Formula & Case & Theory & Remark & Result \\
\hline
SiH$_{3}$SiH$_{2}$ on Mo(110) with 5.3 preadsorbed I atoms per nm² & simulation cell of 1.12 nm² in the surface plane & rev-vdW-DF2 & this method missed its lab check on clean surfaces; the layer rearranges into a higher form than its reference, and a lower one may exist; an adsorbate has partly split; an adsorbed state may be short-lived & formation energy w.r.t. SiH$_{4}$(g) + H$_{2}$(g) -1.74 eV; shift in adsorption energy vs. the clean surface (positive if weaker) 0.51 eV \\
atomic H adsorbed on Ir(211) precovered with 1.6 (Cp) per nm² & 1.82 nm² cell & RPBE//rev-vdW-DF2 & the same calculation in rev-vdW-DF2 missed its lab check on clean surfaces & energy of formation from H$_{2}$(g) -0.63 eV \\